We ran CCSD(T)//ωB97X-D3(BJ) on gaseous PEt (name: ethylphosphorus) (remark: not checked against measurements) and found that its ionization energy without geometry relaxation is 8.92 eV, its adiabatic ionisation energy is 8.20 eV, its vertical electron affinity is 0.66 eV, its adiabatic electron affinity Eea is 0.74 eV and its first VDE of the corresponding monoanion is 0.73 eV.